Calculated properties

Formula & System & Theory & Remark & 0 K thermochemical limit for the reaction [eV] \\
\hline
dissociative electron attachment to gas-phase Mn(NH2)(CO)3 producing Mn(CO)3⁻ and NH2 & - & ωB97M-V//ωB97X-D3(BJ) & not checked against measurements; the double hybrid and the other functionals disagree; a ground state's spin is unsure; spin-contaminated & 2.19 \\
the gas-phase dissociative electron attachment e⁻ + Co(EtCp)H → Co(EtCp)⁻ + H & - & CCSD(T)//ωB97X-D3(BJ) & not checked against measurements & 2.15 \\
the gas-phase dissociative ionization e⁻ + SiCl3(iPr-amd) → SiCl3⁺ + iPr-amd + 2 e⁻ & iPr-amd: N,N'-diisopropylacetamidinato & r2SCAN-D4//ωB97X-D3(BJ) & not checked against measurements & 11.87 \\
gas-phase dissociative electron attachment e⁻ + SiCl3(iPr-amd) → SiCl3⁻ + iPr-amd & iPr-amd: N,N'-diisopropylacetamidinato & r2SCAN-D4//ωB97X-D3(BJ) & not checked against measurements & 1.20 \\
gas-phase ion-pair formation e⁻ + TeH(OtBu) → TeH⁻ + OtBu⁺ (rearranged) + e⁻ & - & PBE0-D3(BJ)//ωB97X-D3(BJ) & not checked against measurements & 5.90 \\
gas-phase dissociative electron attachment e⁻ + TeMePh → TePh⁻ + CH3 & - & r2SCAN-D4//ωB97X-D3(BJ) & not checked against measurements & -0.08 \\
gas-phase ion-pair formation e⁻ + HfF(NMe2) → HfF⁻ + NMe2⁺ (rearranged) + e⁻ & - & r2SCAN-D4//ωB97X-D3(BJ) & not checked against measurements & 9.37 \\
the gas-phase ion-pair formation e⁻ + YCp2(SH) → YCp2⁺ + SH⁻ + e⁻ & - & B2GP-PLYP-D3(BJ)//ωB97X-D3(BJ) & not checked against measurements & 6.88 \\
the gas-phase ion-pair formation e⁻ + HfF(NMe2)2 → HfF(NMe2)⁻ + NMe2⁺ (rearranged) + e⁻ & - & r2SCAN-D4//ωB97X-D3(BJ) & not checked against measurements & 9.46 \\
gas-phase ion-pair formation e⁻ + Ru(vtms)(CO)3 → Ru(vtms)(CO)2⁻ + CO⁺ + e⁻ & vtms: vinyltrimethylsilane & ωB97M-V//ωB97X-D3(BJ) & not checked against measurements & 14.05 \\
gas-phase dissociative electron attachment e⁻ + NbPhCl4 → NbCl4 + Ph⁻ & - & B2GP-PLYP-D3(BJ)//ωB97X-D3(BJ) & not checked against measurements & 1.31 \\
gas-phase dissociative ionization e⁻ + AlH2(NMe2) → AlH2 + NMe2⁺ (rearranged) + 2 e⁻ & - & B2GP-PLYP-D3(BJ)//ωB97X-D3(BJ) & not checked against measurements & 9.81 \\
the gas-phase ion-pair formation e⁻ + InMe2(iBu) → InMe2⁻ + iBu⁺ (rearranged) + e⁻ & - & CCSD(T)//ωB97X-D3(BJ) & not checked against measurements & 7.91 \\
gas-phase process Pt(CO)$_3$·py + e⁻ → Pt(CO)$_3$⁻ + py⁺ + e⁻ & py: pyridine & r2SCAN-D4//ωB97X-D3(BJ) & not checked against measurements & 7.63 \\
gas-phase dissociative electron attachment e⁻ + Hf(NMe2)3(SMe) → Hf(NMe2)2(SMe)⁻ + NMe2 & - & PBE0-D3(BJ)//ωB97X-D3(BJ) & not checked against measurements & 3.85 \\
the gas-phase ion-pair formation e⁻ + Cr(C6H6) → Cr⁻ + C6H6⁺ + e⁻ & - & B2GP-PLYP-D3(BJ)//ωB97X-D3(BJ) & not checked against measurements & 8.93 \\
gas-phase dissociative ionization e⁻ + BMe2Ph → BMe2 + Ph⁺ + 2 e⁻ & - & PBE0-D3(BJ)//ωB97X-D3(BJ) & not checked against measurements & 13.07 \\
gas-phase dissociative electron attachment e⁻ + MgCp(tBu) → Mg(tBu) + Cp⁻ & - & B2GP-PLYP-D3(BJ)//ωB97X-D3(BJ) & not checked against measurements & 1.73 \\
gas-phase dissociative electron attachment e⁻ + SnMe3(NCO) → SnMe3⁻ + NCO & - & CCSD(T)//ωB97X-D3(BJ) & not checked against measurements & 2.65 \\
the gas-phase dissociative electron attachment e⁻ + Te(NH2)(NHtBu) → Te(NH2) + NHtBu⁻ & - & r2SCAN-D4//ωB97X-D3(BJ) & not checked against measurements & 1.30 \\
gas-phase dissociative electron attachment e⁻ + Zr(NMe2)3(SMe) → Zr(NMe2)3 + SMe⁻ & - & ωB97M-V//ωB97X-D3(BJ) & not checked against measurements & 2.05 \\
gas-phase EI fragmentation pathway ReOF$_4$ + e⁻ → ReOF$_3$ + F⁺ + 2e⁻ & - & CCSD(T)//ωB97X-D3(BJ) & not checked against measurements; some of this molecule's thresholds have a large triples correction & 22.01 \\
gas-phase dissociative electron attachment e⁻ + Ti(MeCp)H3 → TiH3 + MeCp⁻ & - & ωB97M-V//ωB97X-D3(BJ) & not checked against measurements; unsure, as CCSD(T) disagrees & 2.18 \\
gas-phase dissociative ionization e⁻ + Pt(CO)2(PMe3) → Pt(CO)2 + PMe3⁺ + 2 e⁻ & - & ωB97M-V//ωB97X-D3(BJ) & not checked against measurements & 9.19 \\
dissociative electron attachment to gas-phase Mn(CF3)(CO)4 producing Mn(CO)4⁻ and CF3 & - & B2GP-PLYP-D3(BJ)//ωB97X-D3(BJ) & not checked against measurements; the double hybrid and the other functionals disagree & -0.63 \\
the gas-phase dissociative ionization e⁻ + GaMe(OSiMe3) → GaMe⁺ + OSiMe3 + 2 e⁻ & - & CCSD(T)//ωB97X-D3(BJ) & not checked against measurements & 11.06 \\
the gas-phase dissociative ionization e⁻ + V(NtBu)H3 → VH3⁺ (rearranged) + NtBu + 2 e⁻ & - & CCSD(T)//ωB97X-D3(BJ) & not checked against measurements; a large triples correction & 11.89 \\
gas-phase dissociative electron attachment e⁻ + Co(MeCp)(chd) → Co(MeCp)⁻ + chd & chd: 1,3-cyclohexadiene & PBE0-D3(BJ)//ωB97X-D3(BJ) & not checked against measurements & 1.72 \\
gas-phase dissociative ionization e⁻ + Co(acac)(C4H6) → Co(acac) + 1,3-C4H6⁺ + 2 e⁻ & acac: acetylacetonato, ligand: butadiene & B2GP-PLYP-D3(BJ)//ωB97X-D3(BJ) & not checked against measurements; spin-contaminated; an electronic state is unsure & 10.86 \\
gas-phase dissociative ionization e⁻ + Ni(EtCp)H → NiH⁺ + EtCp + 2 e⁻ & - & CCSD(T)//ωB97X-D3(BJ) & not checked against measurements & 11.74 \\
the gas-phase dissociative electron attachment e⁻ + MoCpBr2 → MoCpBr + Br⁻ & - & CCSD(T)//ωB97X-D3(BJ) & not checked against measurements & 0.05 \\
gas-phase ion-pair formation e⁻ + PdCp2 → PdCp⁺ + Cp⁻ + e⁻ & - & ωB97M-V//ωB97X-D3(BJ) & not checked against measurements; a ground state's spin is unsure & 7.51 \\